Within DFT (r2SCAN), Si on Y's site next to a vacancy of O in cubic Y2O3 (space group Ia-3) is found to have a metastable charge-state transition level (1+/0) referenced to the VBM of 3.85 eV, a metastable charge-state transition level (0/1-) referenced to the VBM of 3.74 eV, a metastable charge-state transition level (1-/2-) referenced to the VBM of 4.47 eV and a metastable charge-state transition level (2-/3-) referenced to the VBM of 4.26 eV.
The (10-1) surface of Ruddlesden–Popper La4Co3O10 (space group P21/c) (ending in half a plane of Co over O) was studied in DFT (r2SCAN), where its vertical relaxation of surface cobalt (negative towards the centre of the slab) equals -0.27 Å.